Calculated properties

formula; system; method; remark; stress-form piezoelectric constant (e33) [C/m2]; stress-form piezoelectric constant (e31) [C/m2]; stress-form piezoelectric constant (e15) [C/m2]; e31,f [C/m2]
Lu-doped wurtzite AlN with Lu on 16.7% of cation sites; (0001) film, biaxial strain ε = -1%, one Al40Lu8N48 quasirandom cell, no domain walls; DFT-LDA; not checked against measurements; 1.74; -0.77; -0.42; -1.52